DFT results

Task: estimate the Boltzmann equation in r2SCAN+U result for NiO8Zn7 (R3m) (temperature: 300) (remark: without scattering by spins).
Answer: mean lattice thermal conductivity in r2SCAN+U at 300 K 3.60 W/(m K), lattice thermal conductivity in its worst direction at 300 K by the Boltzmann equation in r2SCAN+U 3.46 W/(m K) and ratio of the best direction's lattice thermal conductivity to the worst's at 300 K by the Boltzmann equation in r2SCAN+U 1.04

Q: What does Boltzmann equation in r2SCAN+U give for CsCuO (Cmcm) (temperature: 300)?
A: The mean lattice thermal conductivity in r2SCAN+U at 300 K is 1.40 W/(m K), the lattice thermal conductivity in its worst direction at 300 K by the Boltzmann equation in r2SCAN+U is 0.80 W/(m K), the ratio of the best direction's lattice thermal conductivity to the worst's at 300 K by the Boltzmann equation in r2SCAN+U is 2.86, the mean width of the phonons, as a share of their frequency, at 300 K by the Boltzmann equation in r2SCAN+U is 5.60 % and the share of the lattice thermal conductivity that is tunnelling between modes at 300 K by the Boltzmann equation in r2SCAN+U is 8.00 %.